[MACE-MPA-0 (machine-learned potential)] Sn2TeS (P4/mmm) (remark: without LO-TO splitting): highest-frequency Γ mode without LO–TO splitting = 110 1/cm